Calculated properties

Task: estimate the PBEsol result for substitutional Ta on the Nb site (Ta_Nb) in Nb3Mo4 (space group #148) (doped with 8.33% tantalum).
Answer: DOS near EF (about ±0.4 eV) 0.616 states/eV per atom

Q: What does rVV10 give for substitutional Te on the Br site (Te_Br) in Zr2Br3Cl3 (space group #189) (1 of 9 replaced)?
A: The DOS near EF (about ±0.4 eV) is 0.229 states/eV per atom.

Task: estimate the PBEsol result for substitutional Y on the Sr site (Y_Sr) (17-fold site) in Sr3Mg3In8 (space group #71) (doped with 11.1% yttrium).
Answer: DOS near EF (about ±0.4 eV) 0.383 states/eV per atom

Q: What does r2SCAN give for substitutional Si on the C site (Si_C) in MgSc2CSb (space group #10) (1 of 6 replaced)?
A: The DOS near EF (about ±0.4 eV) is 0.480 states/eV per atom.

Q: What does PBEsol give for TaV5C6 (space group C2/m)?
A: The DOS near EF (about ±0.4 eV) is 0.536 states/eV per atom.

Task: estimate the PBEsol+D3(BJ) result for Ag4Au4Ga2Sb (space group #12) (remark: doubtful: the k-mesh, or the interpolation on it, may be too coarse).
Answer: DOS near EF (about ±0.4 eV) 0.290 states/eV per atom

Q: What does r2SCAN give for a neutral C interstitial in Ti5Te8 (space group C2/m) (26-atom cell)?
A: The DOS near EF (about ±0.4 eV) is 0.665 states/eV per atom.

Q: What does r2SCAN give for a neutral P-site vacancy (V_P) (site 1 of 3) in Hf2Co12P7 (space group #174) (42-atom host supercell)?
A: The DOS near EF (about ±0.4 eV) is 0.406 states/eV per atom, the spin polarization near the Fermi level is 4.58 %, the total magnetic moment per cell is 17.25 μB and the maximum spin magnetic moment on a single atom is 1.499 μB.